DFT results

Co3Pt5 (space group Cmmm, no. 65), spins ferromagnetic
functional: PBEsol
average volume per atom: 13.5 A^3/atom

AlB2-type TaB2 (space group P6/mmm, no. 191)
functional: MS2
DOS near E_F (about ±0.2 eV): 0.326 states/eV per atom
average Fermi velocity: 9.062 10⁵ m/s

SrHfSb2O8 (space group P-3m1, no. 164)
functional: r2SCAN
median photon energy of the optical transitions: 8.520 eV

RbRhS2 (space group R3m), on the lattice of CsRhS2
functional: r2SCAN
calculated minimum direct band gap: 1.448 eV

MgZrRuRh (space group P4/nmm, no. 129)
functional: AM05
remark: doubtful: it includes the strain energy of another functional's geometry
relative energy vs. F-43m ordering: 3.852 meV atom⁻¹

PdCrTe4 (space group P2/m)
functional: vdW-DF-cx
average volume per atom: 25.2 A^3/atom

Mg2HfPb (space group P4/mmm, no. 123), +6.75% shear strain between [100] and [001]
functional: LDA
calculated band gap: 0.00 eV

FeCuC5N6O (space group I4mm, no. 107), -0.8% biaxial strain in the (110) plane
functional: r2SCAN
largest local magnetic moment (spin contribution): 0.702 μ_B
energy relative to the unstrained structure: 1.101 meV atom⁻¹
average in-plane stress (σ_xx + σ_yy)/2 (tensile > 0): -0.824 GPa